First-principles data

When an O atom (bonded to 1 In and 3 Zn; 3.51 Å from the defect) at an O vacancy holding one H (charge -1; as H on metal; the missing O was bonded to 1 In and 3 Zn; nearest metals Zn at 1.9 Å, Zn at 2.0 Å, Zn at 2.1 Å, In at 2.2 Å and Zn at 3.1 Å) in amorphous InZnO_x (In/Zn = 1/3) is calculated with LAK on r²SCAN geometries (remark: such values missed their lab check; a learned potential made the glass; it may ionize in a larger cell; metals trap two of the electrons, and in HSE06 such forms are almost never as stable as charge +1), the quadrupole coupling C_Q of ¹⁷O is -1.68 MHz.
When an O atom (bonded to 1 Ga and 3 Zn; 2.84 Å from the defect) at interstitial H (charge -1; as a hydroxyl; nearest metals Zn at 2.3 Å, Zn at 2.4 Å, Zn at 2.5 Å, Ga at 2.5 Å and Zn at 2.7 Å) in amorphous GaZnO_x (Ga/Zn = 1/5) is calculated with LAK on r²SCAN geometries (remark: such values missed their lab check; a learned potential made the glass; metals trap two of the electrons, and in HSE06 such forms are almost never as stable as charge +1; includes a lasting rearrangement of the glass), the quadrupole coupling C_Q of ¹⁷O is -2.57 MHz.
We ran r2SCAN on an O atom (bonded to 1 In, 2 Ga and 1 Zn; 3.29 Å from the defect) at an O vacancy holding one H (charge +1; as H on metal; the missing O was bonded to 2 In, 1 Ga and 1 Zn; nearest metals Zn at 2.0 Å, In at 2.2 Å, In at 2.3 Å, Ga at 2.5 Å and In at 3.3 Å) in a-In–Ga–Zn–O with cation ratio In:Ga:Zn = 1:2:1 (remark: such values missed their lab check; a learned potential made the glass) and found that its quadrupole coupling C_Q of ¹⁷O is -2.35 MHz and its field-gradient asymmetry η is 0.61.
When an O atom (bonded to 2 Ga and 2 Zn; 3.64 Å from the defect) at interstitial H (charge -1; as H on metal; nearest metals Zn at 1.6 Å, Zn at 1.8 Å, Ga at 2.9 Å, Zn at 3.2 Å and Zn at 3.3 Å) in amorphous GaZnO_x (Ga/Zn = 1/1) is calculated with r2SCAN (remark: such values missed their lab check; a learned potential made the glass; usually not the lowest form at this charge; the sign means little, as η is near 1), the quadrupole coupling C_Q of ¹⁷O is -2.49 MHz and the field-gradient asymmetry η is 0.95.
We ran LAK on r²SCAN geometries on an O atom (bonded to 4 In; 3.35 Å from the defect) at an O vacancy with one H 2.7 Å away (charge -1; as H on metal; the missing O was bonded to 2 In and 1 Zn; the metals nearest to the vacant site are Zn at 1.7 Å, In at 1.7 Å, In at 2.3 Å, Zn at 3.2 Å and In at 3.3 Å) in low-density a-InGaZnO4 model with ρ = 5.53 g·cm⁻³ (remark: such values missed their lab check; a learned potential made the glass; metals trap two of the electrons, and in HSE06 such forms are almost never as stable as charge +1) and found that its quadrupole coupling C_Q of ¹⁷O is -1.74 MHz.
When an O atom (bonded to 1 In and 2 Zn; 1.64 Å from the defect) at interstitial H (charge +1; as a hydroxyl; nearest metals Zn at 2.5 Å, In at 2.6 Å, In at 2.7 Å, Zn at 2.9 Å and In at 3.1 Å) in a-In–Ga–Zn–O with cation ratio In:Ga:Zn = 2:1:2 is calculated with HSE06 on r²SCAN geometries (remark: such values missed their lab check; a learned potential made the glass), the quadrupole coupling C_Q of ¹⁷O is -3.11 MHz.
When an O atom (bonded to 2 Ga and 1 Zn; 3.47 Å from the defect) at an O vacancy holding one H (charge -1; as H on metal; the missing O was bonded to 1 In, 2 Ga and 1 Zn; nearest metals Zn at 1.6 Å, Ga at 2.0 Å, Ga at 2.1 Å, In at 2.5 Å and Ga at 2.9 Å) in a-In–Ga–Zn–O with cation ratio In:Ga:Zn = 2:3:1 is calculated with r2SCAN (remark: such values missed their lab check; a learned potential made the glass; it may ionize in a larger cell; metals trap two of the electrons, and in HSE06 such forms are almost never as stable as charge +1), the quadrupole coupling C_Q of ¹⁷O is 4.81 MHz and the field-gradient asymmetry η is 0.53.
When an O atom (bonded to 1 In and 3 Zn at 1.96 to 2.16 Å) in amorphous InZnO_x (In/Zn = 1/5) (sample 5, generated by quenching, no defect introduced) is calculated with HSE06 on r²SCAN geometries (remark: such values missed their lab check; a learned potential made the glass), the quadrupole coupling C_Q of ¹⁷O is 2.38 MHz.
We ran r2SCAN on an O atom (bonded to 3 Ga at 1.90 to 1.96 Å) in amorphous GaZnO_x (Ga/Zn = 5/1) (sample 3, generated by quenching, no defect introduced) (remark: such values missed their lab check; a learned potential made the glass) and found that its quadrupole coupling C_Q of ¹⁷O is -4.73 MHz and its field-gradient asymmetry η is 0.80.
When an O atom (bonded to 1 In and 2 Ga at 1.85 to 2.12 Å) in a-In–Ga–Zn–O with cation ratio In:Ga:Zn = 5:1:3 (sample 5, generated by quenching, no defect introduced) is calculated with r2SCAN (remark: such values missed their lab check; a learned potential made the glass), the quadrupole coupling C_Q of ¹⁷O is 5.31 MHz and the field-gradient asymmetry η is 0.58.
We ran HSE06 on r²SCAN geometries on an O atom (bonded to 1 In and 2 Ga; 3.48 Å from the defect) at interstitial H (charge +1; as a hydroxyl; nearest metals Ga at 2.5 Å, Ga at 2.7 Å, Ga at 2.7 Å, In at 2.7 Å and Ga at 3.3 Å) in amorphous InGaO_x (In/Ga = 1/2) (remark: such values missed their lab check; a learned potential made the glass) and found that its quadrupole coupling C_Q of ¹⁷O is 5.43 MHz.
When an O atom (bonded to 2 Ga and 1 Zn; 3.29 Å from the defect) at an O vacancy (charge 0; the missing O was bonded to 1 In, 1 Ga and 2 Zn; nearest metals Ga at 1.6 Å, In at 1.6 Å, Zn at 2.7 Å, Zn at 2.9 Å and Ga at 3.1 Å) in amorphous In-Ga-Zn oxide (In:Ga:Zn = 1:1:2) is calculated with HSE06 on r²SCAN geometries (remark: such values missed their lab check; a learned potential made the glass), the quadrupole coupling C_Q of ¹⁷O is 5.34 MHz.
When an O atom (neighbours Ga at 1.84 Å (which has 4 O), Ga at 1.96 Å (4 O), Ga at 2.08 Å (6 O); 2.44 Å from the defect) at interstitial H (charge -1; as H on metal; nearest metals Ga at 1.6 Å, Ga at 1.9 Å, Ga at 2.9 Å, Ga at 3.0 Å and Ga at 3.4 Å) in glassy Ga2O3 is calculated with r2SCAN (remark: such values missed their lab check; a learned potential made the glass; usually not the lowest form at this charge; includes a lasting rearrangement of the glass; the sign means little, as η is near 1), the quadrupole coupling C_Q of ¹⁷O is 4.18 MHz and the field-gradient asymmetry η is 0.89.
When an O atom (bonded to 2 Ga and 1 Zn at 1.82 to 1.99 Å) in a-In–Ga–Zn–O with cation ratio In:Ga:Zn = 3:2:1 (sample 8, generated by quenching, no defect introduced) is calculated with r2SCAN (remark: such values missed their lab check; a learned potential made the glass), the quadrupole coupling C_Q of ¹⁷O is 5.29 MHz and the field-gradient asymmetry η is 0.47.
We ran LAK on r²SCAN geometries on an O atom (neighbours Ga at 1.83 Å (which has 4 O), Ga at 1.94 Å (5 O), Ga at 1.95 Å (4 O); 2.88 Å from the defect) at interstitial H (charge -1; as H on metal; nearest metals Ga at 1.6 Å, Zn at 2.5 Å, Zn at 3.0 Å, Zn at 3.1 Å and Zn at 3.2 Å) in amorphous GaZnO_x (Ga/Zn = 2/1) (remark: such values missed their lab check; a learned potential made the glass; usually not the lowest form at this charge) and found that its quadrupole coupling C_Q of ¹⁷O is 3.45 MHz and its field-gradient asymmetry η is 0.83.
We ran HSE06 on r²SCAN geometries on an O atom (bonded to 4 In; 3.60 Å from the defect) at an O vacancy holding one H (charge -1; as H on metal; the missing O was bonded to 3 In; nearest metals In at 2.1 Å, In at 2.2 Å, In at 2.3 Å, Zn at 3.1 Å and Zn at 3.2 Å) in amorphous InZnO_x (In/Zn = 1/1) (remark: such values missed their lab check; a learned potential made the glass; it may ionize in a larger cell; metals trap two of the electrons, and in HSE06 such forms are almost never as stable as charge +1) and found that its quadrupole coupling C_Q of ¹⁷O is 2.70 MHz.